Computed values

## c-Si, indium-gallium pair (In(Si)–Ga(Si)), charge 0, atom: Si with 3 Si at 2.32 to 2.36 Å and 1 In at 2.51 Å, 2.5 Å from the defect
PBEsol ΔSCF on r²SCAN geometries results
remark: such values missed their lab check; one k-point can split like atoms by about 0.3 eV; the frozen core may make Si's shifts 10 to 20% too large
core-level Si 2p binding-energy shift (relative to the perfect crystal): -0.37 eV

## the reaction SiF3I* → SiF3* + I* on Si-terminated TaSi2(10-12)
rev-vdW-DF2 results
remark: not checked against measurements; the surface itself rearranges
reaction energy (each species adsorbed separately): -1.33 eV